When Ni2Ti (Fd-3m, No. 227) is calculated with WC, the density of states N(E) averaged over approximately EF ± 0.2 eV is 1.320 states/eV per atom.
We ran optPBE-vdW on CuPdLa2Ge2 (P-6m2, No. 187) (at 6 GPa) and found that its density of states N(E) averaged over approximately EF ± 0.2 eV is 0.746 states/eV per atom.
We ran BLYP on Au6BSn2 (Fm-3m, No. 225) (on the lattice of Ni6BSn2) (remark: doubtful) and found that its density of states N(E) averaged over approximately EF ± 0.2 eV is 0.291 states/eV per atom.
When hexagonal SnNi3 (+1.2% uniaxial strain along [1-100]) is calculated with PBEsol, the density of states N(E) averaged over approximately EF ± 0.2 eV is 0.597 states/eV per atom, the energy relative to the unstrained structure is 1.237 meV/atom and the axial stress under uniaxial loading (tensile positive) is 2.612 GPa.
We ran HSE06 on Heusler Co2FeGe (+1.2% uniaxial strain along [110]) and found that its density of states N(E) averaged over approximately EF ± 0.2 eV is 0.117 states/eV per atom, its spin polarization ratio near the Fermi energy is 99.71 %, its largest local magnetic moment (spin contribution) is 3.312 μB, its energy relative to the unstrained structure is 1.361 meV/atom and its axial stress under uniaxial loading (tensile positive) is 3.175 GPa.
We ran rVV10 on Ti2WS5Te (P3m1, No. 156) (on the lattice of WMo2S5Te) and found that its density of states N(E) averaged over approximately EF ± 0.2 eV is 0.552 states/eV per atom, its spin polarization ratio near the Fermi energy is 30.15 % and its largest local magnetic moment (spin contribution) is 0.372 μB.
When InPdBa (P-6m2, No. 187) is calculated with r2SCAN+rVV10, the density of states N(E) averaged over approximately EF ± 0.2 eV is 0.792 states/eV per atom and the mean Fermi velocity ⟨vF⟩ is 4.569 10⁵ m/s.
When ZnZr3 (Pm-3m, No. 221) is calculated with PBEsol, the density of states N(E) averaged over approximately EF ± 0.2 eV is 0.902 states/eV per atom, the Hill shear modulus is 49.35 GPa, the VRH-averaged elastic modulus E is 127.7 GPa, the elastic stiffness constant C11 is 148.9 GPa, the elastic stiffness constant C12 is 79.95 GPa and the elastic stiffness constant C44 is 62.75 GPa.